HSE predicts that Al on B's site next to Be on B's site in h-BN [P63/mmc] (at the measured lattice, charge +1, spin 1, about C1 symmetry, nucleus: N with 2 B at 1.42 Å and 1 Be at 1.55 Å, 2.54 Å from the atom with the most spin) has a p contribution to the site's PAW-sphere spin magnetisation of 0.098 electrons.
HSE gives As_Ge in argutite (germanium(IV) oxide) (charge 0, spin 1/2, about D2h symmetry, nucleus: O with 3 Ge at 1.87 to 1.91 Å, 4.42 Å from the atom with the most spin, mean of 8 alike) (remark: this charge is never the stable one) a p contribution to the site's PAW-sphere spin magnetisation of 0.004 electrons.
HSE gives the Mg_Hf–F_O pair in m-hafnium(IV) oxide (charge 0, spin 1/2, on the O site with 3 Hf at a mean 2.08 Å, about C1 symmetry, nucleus: O with 1 Mg at 2.17 Å and 2 Hf at 2.17 to 2.23 Å, with the most spin) (remark: this charge is never the stable one) a p contribution to the site's PAW-sphere spin magnetisation of 0.681 electrons.
HSE gives the Si_Zr–C_O pair in monoclinic zirconium(IV) oxide (charge +1, spin 1/2, on the O site with 4 Zr at a mean 2.21 Å, about C1 symmetry, nucleus: O with 1 C at 1.43 Å and 3 Zr at 2.14 to 2.41 Å, 1.43 Å from the atom with the most spin) (remark: this charge is never the stable one) a p contribution to the site's PAW-sphere spin magnetisation of 0.081 electrons.
HSE predicts that K_Ga in wurtzite gallium mononitride [P6_3mc] (charge 0, spin 1, about Cs symmetry, nucleus: N with 4 Ga at 1.92 to 1.96 Å, 2.84 Å from the atom with the most spin, mean of 2 alike) has a p contribution to the site's PAW-sphere spin magnetisation of 0.031 electrons.
HSE predicts that N on O's site next to interstitial Na in alpha-quartz SiO2 [P3221] (charge -1, spin 1/2, about C1 symmetry, nucleus: O with 2 Si at 1.59 to 1.76 Å and 1 Na at 2.27 Å, 1.76 Å from the atom with the most spin) (remark: this charge is never the stable one) has a p contribution to the site's PAW-sphere spin magnetisation of 0.072 electrons.
HSE gives the Ge_Y–Ge_Y pair in cubic yttrium sesquioxide [Ia-3] (charge +1, spin 1/2, on the Y site with 6 O at a mean 2.28 Å and the Y site with 6 O at a mean 2.28 Å, about C1 symmetry, nucleus: O with 3 Y at 2.17 to 2.23 Å, 2.59 Å from the atom with the most spin) (remark: this charge is never the stable one) a p contribution to the site's PAW-sphere spin magnetisation of 0.047 electrons.